Q: What does WC give for ScTe (scandium monotelluride) (P6₃/mmc) (+1.6% (0001) biaxial strain) (remark: without LO-TO splitting)?
A: The highest-frequency Γ mode without LO–TO splitting is 227 cm-1.

Q: What does r²SCAN+SOC give for SrMgInZn (R3m)?
A: The volume is 28 Å^3/atom.

Task: estimate the PET-MAD-S 1.6 (machine-learned potential) result for Cs₃RbAu₂P₂ (Pm).
Answer: B_0 19 GPa

Task: estimate the MACE-MPA-0 (machine-learned potential) result for LaAgSSe (R3̄m) (remark: doubtful: the cell is unstable against strain in DFT).
Answer: B_0 56 GPa